Calculated properties

TiNb5C5 (Cm, #8) / anisotropic Eliashberg theory in PBEsol / anisotropic Eliashberg T_c: 0.0 K
MnZrO3 (R3c, #161) / r²SCAN / bulk modulus K: 176 GPa
(110)-oriented HfTa4Re5 surface (P4/mmm, #123) / r²SCAN / surface formation energy: 3.30 J/m2
PrCuIn (P-62m, #189) / r²SCAN+rVV10 / width of the photon-energy range with indefinite permittivity: 0.00 eV / C*: 5 / CIE 1976 lightness (L*): 78.2 / a* (CIE 1976 L*a*b*): -3 / yellowness (b*): 4 / plasma energy (minimum over polarisation directions): 2.31 eV
LiNbO3-type ZnSnO3 (R3c) / r²SCAN / magnetic moment: 0.00 μB/atom
ScOs3B4 (Cmcm, #63) / r²SCAN / ρ: 12.82 g cm⁻³ / E_compound − E_competing phases: 27 meV per atom / cohesive energy per atom: 7.14 eV/atom / D(E_F): 0.20 per eV per atom
Ra2Mg(BO3)2 (R-3m, #166) / AMSET (on r²SCAN's bands) / electron mobility in the photodiode: 36.9 cm2/V·s / μ_h (photodiode): 1.5 cm2/V·s
Sc4Bi3Se (Cmmm) / Ziman's formula (on r²SCAN's electron-phonon coupling, with PBEsol's spin-orbit correction) / phonon-limited TCR at 300 K: 0.359 % per K